Calculated properties

Q: What does r²SCAN+rVV10 give for SiC2H3F3(021) surface [Pma2]?
A: The γ_surf is 0.10 J/m².

Q: What does r²SCAN+rVV10 give for the indium aluminum nitride In2AlN3 [Cmc21]?
A: The theoretical density is 6.12 g/cc, the energy relative to the most stable decomposition products is 8 meV per atom and the cohesive energy is 4.56 eV atom⁻¹.

Task: estimate the r²SCAN+rVV10 result for the lead lutetium selenide PbLu2Se4 [Pnma].
Answer: rigidity modulus 30 GPa and modulus of elasticity in tension 77 GPa

Task: estimate the HSE06 result for the potassium tin bromide KSnBr3 [Pnma].
Answer: magnetic moment 0.00 μ_B/atom

Task: estimate the r2SCAN result for the (011) surface of NbPt [Pmma].
Answer: γ_surf 2.29 J/m²

Task: estimate the r2SCAN result for Er2Au intermetallic [Pnma].
Answer: rigidity modulus 27 GPa and modulus of elasticity in tension 71 GPa

Q: What does r²SCAN+rVV10 give for SbTe3(0001) surface [P-3m1]?
A: The WF is 5.19 eV.

Q: What does QSGW with the vertex give for B4As3P [Pmn21]?
A: The bandgap Eg (QSGW + vertex) is 1.99 eV and the minimum direct band gap from QSGW with vertex corrections is 2.08 eV.

Task: estimate the r²SCAN+rVV10 result for ZnBe4PoTe4 [R3m].
Answer: magnetic moment 0.00 μ_B/atom

Task: estimate the r2SCAN result for SiB2O5 [P212121].
Answer: ΔEf -2.64 eV atom⁻¹

Q: What does the study of a defect (r²SCAN, against HSE06's band edges, with one trapped carrier's self-interaction removed) give for the point defect N_O in Sr3SbBO3 [P63/mmc]?
A: The defect formation enthalpy at mid-gap EF under the growth conditions most favourable to the defect is 0.63 eV.

Task: estimate the r²SCAN+rVV10 result for the copper magnesium zinc telluride CuMgZnTe3 [P-1].
Answer: ΔEf -0.44 eV atom⁻¹

Task: estimate the r²SCAN+rVV10 result for the cesium oxide Cs2O2 [Immm].
Answer: B0 29 GPa

Task: estimate the HSE06+D3 result for (NO2)7Pd(NO)(PF6)8 [Pm].
Answer: computed band-gap energy (incl. SOC) 2.63 eV, theoretical density 2.67 g/cc and energy relative to the most stable decomposition products 21 meV per atom

Q: What does r2SCAN give for ordered In1.5Al0.5O3 [Ia-3]?
A: The rigidity modulus is 79 GPa and the modulus of elasticity in tension is 208 GPa.

Task: estimate the r²SCAN+rVV10 result for TlBiSn6Te8 [Fm-3m].
Answer: B0 44 GPa